GGA-PBEsol predicts that a single Co adatom on the Co/Cu(100) surface alloy with 25% Co in the top layer (remark: a lower site may have been missed; the added element's arrangement is assumed) has a nearest Co neighbor distance at the minimum-energy binding site of 2.13 Å, a height above the topmost atom of the clean surface at the most stable adsorption site of 1.41 Å, a Bader charge at the lowest-energy site of 0.07 e and an adatom spin moment magnitude (Hirshfeld) at the preferred adsorption site of 2.02 Bohr magnetons.